Simulation summary

1. strontium platinum aluminum silicide Sr2Pt4AlSi3 [P-4m2], neutral Pt monovacancy (site 1 of 3), 30-atom supercell: rev-vdW-DF2 density of states within about 0.4 eV of the Fermi level 0.502 states/eV per atom
2. BiSbSe2Te [R3m], sheet, 2 layers: r2SCAN+D3(BJ) mean distance to the nearest neighbour 2.898 Å, height between the outermost atoms 17.10 Å, mean spacing of the layers 9.906 Å
3. KCrOsO6 [P312]: HSE06 (remark: not the ground state) calculated band gap 0.77 eV
4. MnZnF4 [P21/c]: HSEsol (remark: not the ground state) calculated band gap 3.43 eV
5. Pd-Ag-Sn compound PdAg4Sn [C2/m], (010) face, d_slab = 6.4 Å: HSE12s work function 4.24 eV
6. silver zinc fluoride Ag2ZnF5 [Cmcm], (001) face, d_slab = 5.3 Å: PBEsol density of states within about 0.2 eV of the Fermi level 0.673 states/eV per atom
7. ordered CdS0.4Se0.4Te0.2(010) [Cm], d_slab = 4.3 Å: PBEsol electron affinity 3.74 eV
8. LiNbO3-type ZnTiO3 [R3c], Pb substituting for Zn, 1 in 8: HSE06 substitution energy 2.50 eV
9. Ga6Se5S, neutral Se vacancy (site 4 of 5) in a sheet, 36-atom cell, from the pure elements: GAM (remark: doubtful: it includes the strain energy of another functional's geometry) defect formation energy 2.01 eV
10. Hf1 S4 Te2 Ti1 V1 [Cm]: r2SCAN+D3(BJ) energy of formation -1.23 eV/atom
11. Sc-Ru-Ir compound Sc2RuIr, (110) surface slab, t ≈ 9 Å, outermost Ir atoms replaced with Co: r2SCAN net moment 0.25 μB/atom
12. tantalum cobalt phosphide Ta4CoP [P4/mcc]: BEEF-vdW density of states within about 0.4 eV of the Fermi level 0.734 states/eV per atom
13. U-Pt compound UPt [R-3m], (11-20) face, d_slab = 4.3 Å: LDA net moment 0.94 μB/atom
14. Ta-W compound TaW3 [Immm]: HSE06 (remark: doubtful: it includes the strain energy of another functional's geometry) energy of formation -0.10 eV/atom
15. Ba-Ca-Pd compound BaCa3Pd [I4mm]: PBEsol volume 37.7 Å³/atom
16. Mg-Y-Pt-Al compound MgYPt4Al2 [R-3m], (11-20) face, d_slab = 10.7 Å: PBEsol surface energy 1.53 J/m2
17. Hf6InGaN [F-43m]: PET-OMat-S (machine-learned potential) volume 19.1 Å³/atom
18. Ba4Ga3Ge [Pmm2], neutral Ge-on-Ga antisite (site 2 of 3), 32-atom cell, from the pure elements: r2SCAN defect formation energy -0.48 eV
19. ordered TiIn0.5Al0.5 [P4/mmm]: MACE-MPA-0 (machine-learned potential) shear modulus (Hill average) 65.45 GPa, Young's modulus (Hill average) 163.9 GPa, elastic constant C11 198.3 GPa, elastic constant C12 45.84 GPa, elastic constant C13 85.36 GPa, elastic constant C33 161.5 GPa
20. MoSi2-type Ti2Pd [I4/mmm], Si substituting for Ti, 1 in 18: OFR2 density of states within about 0.4 eV of the Fermi level 0.775 states/eV per atom
21. S4 Se4 Ta1 W3 [Cm]: rVV10 energy of formation -0.74 eV/atom
22. yttrium carbide Y5C [R-3m], neutral C monovacancy, 24-atom supercell: r2SCAN density of states within about 0.4 eV of the Fermi level 1.288 states/eV per atom
23. cesium sodium antimonide CsNaSb [I4/mmm]: PET-MAD-S 1.6 (machine-learned potential) elastic constant C44 6.09 GPa, Poisson's ratio (Hill average) 0.211, longitudinal speed of sound in a polycrystal 2.577 km/s, transverse speed of sound in a polycrystal 1.559 km/s, elastic Debye temperature 147.9 K
24. La3Ga4Cl [I4/mcm], F substituting for Cl, 1 in 4: HSE06 density of states within about 0.4 eV of the Fermi level 0.277 states/eV per atom